First-principles data

clean (0001) face of Al2O3 in the alpha phase, surface Al atom (bonded to 3 O, and to N of the adsorbate; 0.3 Å above the adsorbate-free surface's top heavy atom; one of 3 alike) beside intact adsorbed Zr(NMe2)4, surface coverage 0.73 nm⁻² / r²SCAN ΔSCF on r²SCAN+rVV10 geometries (remark: its lab check passed, but had no case like this; its calibration, in a metal, may not carry over) / Al 2p3/2 binding energy (referenced to the vacuum level of the adsorbate-free surface, calibrated to one measured line): 78.04 eV